{"compound": "CuSbSr2", "space_group": "Fm-3m", "method": "r2SCAN+D3(BJ)", "volume per atom [Å³/atom]": 29}
{"compound": "Au2SbSn", "space_group": "Fd-3m", "method": "LDA", "remark": "doubtful: it includes the strain energy of another functional's geometry", "formation energy [eV atom⁻¹]": 0.1}
{"compound": "BrIrTe", "space_group": "P3m1", "method": "PET-OMat-S (machine-learned potential)", "remark": "doubtful: it includes the strain energy of another functional's geometry", "formation energy [eV atom⁻¹]": -0.3}
{"compound": "Au3Sn4", "space_group": "R-3m", "method": "SevenNet-l3i5 (machine-learned potential)", "remark": "without LO-TO splitting", "highest optical phonon frequency at Γ [cm-1]": 121}
{"compound": "CS2", "space_group": "Pa-3", "method": "LDA", "volume per atom [Å³/atom]": 23}
{"compound": "Cr3Pt7", "space_group": "C2/m", "method": "GGA-PBEsol", "calculated energy band gap [eV]": 0.0}
{"compound": "ordered Hf0.75Ti0.25O2", "space_group": "R-3m", "system": "at 15 GPa", "method": "r²SCAN", "volume per atom [Å³/atom]": 10}
{"compound": "CSi10Sn5", "space_group": "P3m1", "method": "HSEsol", "calculated energy band gap [eV]": 0.0}
{"compound": "zinc-blende MnTe", "system": "biaxially strained by -0.75% in the (111) plane", "method": "LDA", "calculated energy band gap [eV]": 0.0, "experimental value": "MnTe (zincblende, F-43m): band gap = 3.2 eV (film, s-p bandgap, MBE epilayer, optical reflectance)"}
{"compound": "ordered Mg0.2Zn0.8Se0.8Te0.2", "space_group": "Imm2", "method": "GGA-PBEsol", "volume per atom [Å³/atom]": 24}
{"compound": "As3Li4MnO12V", "space_group": "P1", "method": "GGA-PBEsol", "elastic-constant Debye temperature TD [K]": 437.5}
{"compound": "Bi4CsTe6", "space_group": "C2/m", "system": "biaxially strained by -1% in the (100) plane", "method": "HSE", "calculated minimum direct band gap [eV]": 0.789, "hole conductivity effective mass (directional harmonic mean) [m₀]": 0.152, "energy relative to the unstrained structure [meV per atom]": 1.503, "avg. in-plane stress (+ = tension) [GPa]": -0.661, "experimental value": "unstrained Bi4CsTe6 (C2/m): band gap = 0.08 eV (approximate)"}
{"compound": "CoNiSi2W2", "space_group": "R-3m", "method": "MS-PBEl", "mean density of states in a window of roughly ±0.2 eV centred on EF [states/eV per atom]": 0.723}
{"compound": "Ge2MoZr2", "space_group": "P4/mbm", "method": "r2SCAN+D3(BJ)-ATM", "volume per atom [Å³/atom]": 18}
{"compound": "BaGeIr", "space_group": "P4/nmm", "method": "r²SCAN", "mean density of states in a window of roughly ±0.2 eV centred on EF [states/eV per atom]": 0.632}
{"compound": "CrMg2N4Ta", "space_group": "P2/m", "method": "GGA-PBEsol", "formation energy [eV atom⁻¹]": -1.1}
{"compound": "Ni2Al", "space_group": "I4/mmm", "method": "GGA-PBEsol", "volume per atom [Å³/atom]": 11}
{"compound": "GaAl4P2As3", "space_group": "R3m", "system": "+5.4% shear strain between [11-20] and [0001]", "method": "GGA-PBEsol", "me* [m₀]": 0.34}
{"compound": "CoGe2Ir3", "space_group": "P-6m2", "system": "at 2 GPa", "method": "r²SCAN", "a-axis lattice constant [angstrom]": 4.150, "length of lattice vector c [angstrom]": 5.472, "density [g/cm³]": 15.88, "average nearest-neighbor distance ⟨dNN⟩ [angstrom]": 2.476, "shortest Ge nearest-neighbour distance [angstrom]": 2.396, "largest Ge–ligand distance in the first coordination shell [angstrom]": 2.396}
{"compound": "BiGe3ScTe6", "space_group": "R3m", "system": "at 2 GPa", "method": "r2SCAN+rVV10", "a-axis lattice constant [angstrom]": 4.124, "length of lattice vector c [angstrom]": 62.93, "density [g/cm³]": 6.650, "average nearest-neighbor distance ⟨dNN⟩ [angstrom]": 2.850, "shortest Ge nearest-neighbour distance [angstrom]": 2.764, "largest Ge–ligand distance in the first coordination shell [angstrom]": 2.793}
{"compound": "BrCl3GaNa", "space_group": "Cm", "system": "ordering with Cm symmetry, 44% of pairs unlike", "method": "GGA-PBEsol", "formation energy [eV atom⁻¹]": -1.4}
{"compound": "PdSnU", "space_group": "P63/mmc", "method": "GGA-PBEsol", "formation energy [eV atom⁻¹]": -0.4}
{"compound": "Ge4NiPt", "space_group": "P21212", "method": "HSE", "formation energy [eV atom⁻¹]": -0.3}
{"compound": "Pb2Sn2SeS3", "space_group": "Cmmm", "method": "MACE-MPA-0 (machine-learned potential)", "formation energy [eV atom⁻¹]": -0.5}
{"compound": "AgCu3Te4Ti", "space_group": "I222", "system": "biaxially strained by -2.4% in the (001) plane", "method": "ωB97X", "calculated energy band gap [eV]": 5.3}
{"compound": "C6H2F4O2", "space_group": "P21/c", "method": "r2SCAN+D3(BJ)", "remark": "doubtful", "hole conductivity effective mass (directional harmonic mean) [m₀]": 7.755}
{"compound": "AgCa8CuPd6", "space_group": "Fmm2", "system": "biaxially strained by -1.5% in the (100) plane", "method": "r²SCAN", "largest Cu–ligand distance in the first coordination shell [angstrom]": 2.538, "out-of-plane strain ε⊥ for the (100) orientation [%]": 1.700}
{"compound": "Ag2S3Ti", "space_group": "Cc", "method": "r²SCAN", "remark": "doubtful", "me* [m₀]": 1.64}
{"compound": "Hf4LaO14Y3", "space_group": "R-3m", "system": "-1.5% biaxial strain parallel to (0001), zero out-of-plane strain", "method": "GGA-PBEsol", "remark": "doubtful: two programs disagree under PBEsol", "energy relative to the unstrained structure [meV per atom]": 8.765}
{"compound": "ordered Mg0.25Hg0.75Se0.75Te0.25", "space_group": "Pmm2", "method": "GGA-PBEsol", "volume per atom [Å³/atom]": 24}
{"compound": "Co2CuTi3", "space_group": "P-3m1", "method": "MACE-MPA-0 (machine-learned potential)", "elastic constant C44 [GPa]": 29.89, "ν_VRH": 0.394, "vL (polycrystal) [km/s]": 5.436, "vt (polycrystal) [km/s]": 2.275, "elastic-constant Debye temperature TD [K]": 321.0}
{"compound": "C24H28N2O4", "space_group": "C2/c", "system": "at 3 GPa", "method": "vdW-DF-cx", "calculated energy band gap [eV]": 1.4}